ZrCuSiAs (P4/nmm) was studied in r²SCAN, where its r2SCAN work of adhesion to Zn(0001) equals 1.53 J m-2.

Within r²SCAN, ZrTa3C4 (Pm-3m) is found to have a r2SCAN work of adhesion to Zn(0001) of 0.91 J m-2 and a W_ad/W_coh with Zn(0001) (r2SCAN) of 1.168.